Simulation summary

Calculations on BiMn<sub>3</sub>O<sub>8</sub> (P4<sub>3</sub>32, #212) with r²SCAN+U yield a site-resolved magnetic moment (Bi) of -0.07 μB and a site-resolved magnetic moment (Mn) of 2.60 μB. With r²SCAN, we obtain for LaZn<sub>2</sub>Si<sub>2</sub> (I4/mmm, #139) a d<sub>NN</sub>(Si–Si) of 2.43 Å, a d<sub>NN</sub>(Zn–Si) of 2.54 Å and a d<sub>NN</sub>(La–Si) of 3.21 Å. Calculations on Ag5Au3S4 (P1) with r²SCAN yield an effective mass of electrons at an angle of 14° to the crystallographic b axis of 0.31 m_e, an effective electron mass at 18° to the a* axis of 0.41 m_e and an electron effective mass at 14° from c* of 0.80 m_e. Calculations on MgMnV(PO<sub>4</sub>)<sub>2</sub>F<sub>2</sub> (P1, #1) with r²SCAN+U yield a d<sub>NN</sub>(P–O) of 1.51 Å, a d<sub>NN</sub>(V–F) of 1.85 Å, a d<sub>NN</sub>(Mn–O) of 1.88 Å and a d<sub>NN</sub>(Mg–F) of 1.91 Å.